Computed values

The (100) surface of Th2NSbO (I-4m2) (10.0 Å film) was studied in r2SCAN (remark: doubtful: it includes the strain energy of another functional's geometry), where its surface energy equals 1.53 J/m².
Within PET-OMAD-S (machine-learned potential), the (100) surface of YSc2N3 (Pmmn) (4.9 Å film) is found to have a surface energy of 2.93 J/m².
Within r2SCAN, the (001) surface of Cr4SnS8 (F-43m) (10.0 Å film) is found to have a surface energy of 0.34 J/m².
The (101) surface of tetragonal Mg₄AgGa₅ (P4/mmm, No. 123) (d_slab = 8.9 Å) was studied in PET-OMat-S (machine-learned potential), where its surface energy equals 0.64 J/m².
The (100) surface of tetragonal AgCuAl (I4mm, No. 107) (d_slab = 6.3 Å) was studied in MACE-MPA-0 (machine-learned potential), where its surface energy equals 1.16 J/m².
Within r2SCAN+rVV10, the (112̄0) surface of rhombohedral SrNiGe₂ (R3̄m, No. 166) (d_slab = 8.0 Å) is found to have a surface energy of 1.07 J/m².
The (010) surface of orthorhombic PtSbSe (Pmn2₁, No. 31) (d_slab = 15.5 Å) was studied in BEEF-vdW (remark: doubtful: it includes the strain energy of another functional's geometry), where its surface energy equals 1.16 J/m².
Within HSE06, the (112̄0) surface of rhombohedral PtAg₂Cu₄ (R3m, No. 160) (d_slab = 4.1 Å) (remark: doubtful: it includes the strain energy of another functional's geometry) is found to have a surface energy of 1.34 J/m².
Within r2SCAN, the (112̄0) surface of rhombohedral CsLaTe₂ (R3m, No. 160) (d_slab = 4.7 Å) is found to have a surface energy of 0.33 J/m².
Within PBEsol, the (001) surface of SrCaInN (Cmcm) (7.4 Å film) is found to have a surface energy of 0.65 J/m².
Within PBEsol+SOC, the (110) surface of PuBi (Fm-3m) (13.4 Å film) (remark: not the ground state) is found to have a surface energy of 1.03 J/m².
Within WC, the (100) surface of tetragonal Zr₂Nb (P4/nmm, No. 129) (d_slab = 8.3 Å) (remark: doubtful: it includes the strain energy of another functional's geometry) is found to have a surface energy of 1.91 J/m².